Simulation summary

Calculations on Ge on Ga's site with added H near the interface of Al2O3 on cation-terminated In0.5Ga0.5As(001) (3.6 Å into the In0.5Ga0.5As from interface 1, the upper cation-terminated (001) face of In0.5Ga0.5As against Al2O3) with DFT (r2SCAN) (remark: one site in one model; one charge is only metastable; the passivant doesn't stay bonded at the defect; includes a wider rearrangement of the stack; the same calculation in HSE06 missed its lab check) yield a transition level above valence band of In0.5Ga0.5As (+2/+1) of 0.67 eV and a transition level above valence band of In0.5Ga0.5As (+2/0) of 0.33 eV.